First-principles data

When TlP5 in Pmc2_1, no. 26 is calculated with r2SCAN + SOC (remark: The undoped crystal's own electrons and holes change the coefficient by 10 μV/K or more up to 10¹⁸ per cm³ at 900 K, and the second set's often at heavier doping and lower temperature too. Those values hang on the gap, and on giving electrons and holes the same relaxation time. r2SCAN usually makes a gap too narrow. HSE06 gives these bands a gap of 1.67 eV), the intrinsic electron or hole concentration at 600 K is 5e+14 cm^-3.
We ran HSE06 + SOC on hole carriers in Ba3(BO3)As in P6_3/mmc, no. 194 and found that its peak τ-scaled power factor σS²/τ at 900 K is 49 ×10¹⁰ W/(m K² s).
When 189Os Mössbauer spectroscopy of BaOsTeO6 in P312, no. 149 is calculated with r2SCAN, the Mössbauer quadrupole coupling of osmium is -16.13 mm/s, the principal component of the electric field gradient at the osmium site is -22.7 ×10²¹ V/m² and the (V_xx − V_yy)/V_zz at the Os site is 0.00.
When EuAuIn in Pnma is calculated with r2SCAN, the abs(C_Q) for Au is 300 MHz and the position of the highest-frequency peak in the gold NQR spectrum is 151 MHz.